HfSnSe₂Te₂ in No. 6, neutral antisite tin on the tellurium sublattice (Sn(Te)) (next to 2 Hf and 1 Sn), supercell size: 24 atoms, reference: pure elements by SevenNet-0 (machine-learned potential) (remark: doubtful: it includes the strain energy of another functional's geometry) => E_form 0.75 eV
BaSeS₃ in No. 11 by DFT-PBEsol => lowest ω_opt(Γ) (< 0 if imaginary) 10.13 cm-1